Calculated properties

Task: estimate the TPSS result for Ni2AgCuAl2 (space group Amm2).
Answer: DOS near E_F (about ±0.2 eV) 0.376 states/eV per atom

Task: estimate the PBEsol result for IrSrBaO4 (space group I4mm, No. 107) (-1% biaxial strain in the (001) plane).
Answer: DOS near E_F (about ±0.2 eV) 0.516 states/eV per atom, strain energy per atom 3.176 meV per atom and mean in-plane stress (negative in compression) -3.487 GPa

Task: estimate the PBE result for Cu3BaO4 (space group Cmmm, No. 65) (+2% biaxial strain in the (001) plane).
Answer: DOS near E_F (about ±0.2 eV) 0.402 states/eV per atom, strain energy per atom 12.13 meV per atom and mean in-plane stress (negative in compression) 6.033 GPa

Q: What does LDA give for MoWP2I2 (space group P-6m2, No. 187)?
A: The DOS near E_F (about ±0.2 eV) is 0.664 states/eV per atom.

Task: estimate the PW91 result for WO2 (space group P42/mnm) (on the lattice of GeO2).
Answer: DOS near E_F (about ±0.2 eV) 0.530 states/eV per atom

Task: estimate the PBEsol result for VSiC2 (space group P63mc, No. 186) (on the lattice of WSiC2).
Answer: DOS near E_F (about ±0.2 eV) 0.546 states/eV per atom

Task: estimate the r²SCAN+rVV10 result for WVN2Se2 (space group P4/mmm, No. 123) (-3% biaxial strain in the (001) plane) (remark: doubtful: the average over energy may be far from the value at the Fermi level itself, and can even change the other way).
Answer: DOS near E_F (about ±0.2 eV) 0.488 states/eV per atom and DOS spin polarization near E_F 24.62 %

Task: estimate the PBE result for Ta2CN (space group C2/m).
Answer: DOS near E_F (about ±0.2 eV) 0.314 states/eV per atom

Task: estimate the PBE result for TiZrN2 (space group Pmmn, No. 59).
Answer: DOS near E_F (about ±0.2 eV) 0.395 states/eV per atom

Q: What does PBEsol give for AgCo3 (space group Pmmm, No. 47) (on the lattice of Co3Pd)?
A: The DOS near E_F (about ±0.2 eV) is 1.062 states/eV per atom, the ⟨v_F⟩ is 2.847 10⁵ m/s, the DOS spin polarization near E_F is -72.85 % and the maximum local spin moment is 1.654 μ_B.

Task: estimate the r2SCAN result for Pd2GeSi (space group P21/m, No. 11) (+0.75% biaxial strain in the (010) plane).
Answer: DOS near E_F (about ±0.2 eV) 0.250 states/eV per atom

Task: estimate the PBEsol result for Hf2CSi (space group Pmmn, No. 59) (at 3 GPa).
Answer: DOS near E_F (about ±0.2 eV) 0.269 states/eV per atom